| crystal | space group | theory | E_mix (ref. Ga₅Al₂N₅P₂ and Ga₅Al₂N₅As₂, both Cm) [meV atom⁻¹] |
|---|---|---|---|
| Ga₅Al₂N₅AsP | Cm, #8 | PBEsol | 1.191 |